First-principles data

formula & symmetry & functional & hydrogenic donor binding energy [meV] & hydrogenic donor radius [Å] & static dielectric constant for point-charge screening \\
\hline
rhombohedral NaLiBi2Se4 & R-3m, #166 & r²SCAN+rVV10 & 1.7 & 84.4 & 53.3 \\
Y2Se3 & Pnma & r²SCAN+rVV10 & 22.3 & 18.3 & 17.5 \\
rhombohedral NaLu2CuSe4 & R3m, #160 & r²SCAN+rVV10 & 108.9 & 5.0 & 13.2 \\
In5Ga3N8 & P-4 & r2SCAN meta-GGA & 5.6 & 100.6 & 12.9 \\
orthorhombic Zn3AlAsSe3 & C2221, #20 & r2SCAN meta-GGA & 19.8 & 36.9 & 9.8 \\
cubic TlGa15As16 & I-43m, #217 & r2SCAN meta-GGA & 2.8 & 177.6 & 14.5 \\
monoclinic Na2BiSbSe4 & P2/m, #10 & r²SCAN+rVV10 & 1.2 & 103.4 & 65.9 \\
triclinic In4Sn3O12 & P-1, #2 & r2SCAN meta-GGA & 11.5 & 37.1 & 16.8 \\
rhombohedral ZnBeS2 & R3m, #160 & r2SCAN meta-GGA & 103.4 & 8.6 & 8.0 \\
trigonal Ac2O2S & P-3m1, #164 & r²SCAN+rVV10 & 42.91 & 12.0 & 13.9 \\
tetragonal BaNd2Sc2O7 & P42/mnm, #136 & r2SCAN meta-GGA & 68.2 & 4.8 & 20.7 \\
rhombohedral GaSi3C3N & R3m, #160 & r2SCAN meta-GGA & 49.7 & 14.5 & 9.9 \\
Mg3ZnIn8S16 & P-4m2 & r²SCAN+rVV10 & 47.2 & 13.1 & 11.6 \\
SrTeSe2 & P-421m & r²SCAN+rVV10 & 20.1 & 14.7 & 24.1 \\
orthorhombic CaBi2Se4 & Imma, #74 & r2SCAN meta-GGA & 1.8 & 63.1 & 59.1 \\
trigonal Sr7Mg5Cd12As16 & P-3m1, #164 & r²SCAN+rVV10 & 1.4 & 168.9 & 30.9 \\